ordered WSe0.5Te1.5, vanadium replacing W (next to 2 Se and 4 Te) in a sheet, 1 in 12 by HSE06 → theoretical largest E_g near the Fermi energy 1.257 eV, theoretical E_LUMO − E_HOMO 0.000 eV
zinc-blende ZnSe (space group F-43m), Ni substituting for Zn, 25% Ni by LDA+U → theoretical largest E_g near the Fermi energy 0.990 eV, theoretical E_LUMO − E_HOMO 0.000 eV [expt.: undoped ZnSe (zincblende, F-43m): band gap 2.7 eV (298 K)]
trigonal InGaAlSb3 (space group P3m1) by HSE06 → theoretical largest E_g near the Fermi energy 0.480 eV, theoretical E_LUMO − E_HOMO 0.480 eV
CaGeO3 (space group R-3), neutral Ca vacancy, 40-atom cell by BLYP → theoretical largest E_g near the Fermi energy 3.664 eV, theoretical E_LUMO − E_HOMO 0.000 eV
chalcopyrite-type ZnSiP2, Mo_Zn center, 1 in 8 by HSE06 → theoretical largest E_g near the Fermi energy 1.060 eV, theoretical E_LUMO − E_HOMO 1.060 eV [expt.: undoped ZnSiP2 (chalcopyrite, I-42d): band gap 2.05 eV (single crystal, 298 K, approximate value)]
triclinic In2Al2PSb3 (space group P1), Sn_Sb center (site 2 of 3), 1 in 12 by HSE06 → theoretical largest E_g near the Fermi energy 0.452 eV, theoretical E_LUMO − E_HOMO 0.000 eV
cubic Zn4P6N12S (space group I-43m) by RS-DDH → theoretical largest E_g near the Fermi energy 6.452 eV, theoretical E_LUMO − E_HOMO 6.452 eV
tetragonal Cu2ZnO4 (space group I41/amd), Cd_Zn center, 1 in 4 by evGW@r²SCAN (remark: not the ground state; doubtful) → theoretical largest E_g near the Fermi energy 2.079 eV, theoretical E_LUMO − E_HOMO 2.079 eV